* fluorinated Y2O3(111) surface of the bixbyite phase at a F coverage of 3.1 nm⁻², reaction Y* + 3 F* + SiI4(g) → Y vacancy + YF2I(g) + SiFI3(g) at a top Y atom (originally bonded to 3 O and 3 F), in-plane supercell area: 1.94 nm2: HSE06-D3(BJ)//r²SCAN+rVV10 (remark: r2SCAN+rVV10 missed its lab check on which materials etch) overall reaction energy per atom removed 8.09 eV
* bare Ge(111)-(2×2) surface with adatoms, reaction GaCl3(g) → GaCl2* + Cl* (dissociative adsorption; GaCl2 goes to the Ge rest atom and Cl to the Ge adatom) at an adatom and the nearest rest atom (bare Ge and bare Ge), 1.66 nm² simulation cell: r²SCAN+rVV10 zero-point correction to the activation barrier (from the adsorbed state) 0.00 eV, zero-point correction to the transition-state energy (relative to the separated reactants) 0.02 eV, zero-point correction to the adsorption energy before reaction 0.02 eV, zero-point correction to the reaction energy (from the separated reactants to the product) 0.02 eV